DFT results

Compound & Functional & Remark & Result \\
\hline
Fm-3m KCl(110) on Imma Zn2SnO4(100) [spinel (110)], fit 2 & r²SCAN+rVV10 with HSE06 band edges & - & valence band step from Zn2SnO4 to KCl -1.26 eV; conduction band step from Zn2SnO4 to KCl 2.52 eV \\
TiSb2(110) (I4/mcm)/SrSiO3(10-1) (C2/c) interface & r²SCAN+rVV10 with HSE06 band edges & this method failed a lab check: a barrier's change between two metals on one substrate & Ec − EF at the interface 1.90 eV; EF − Ev at the interface 4.56 eV \\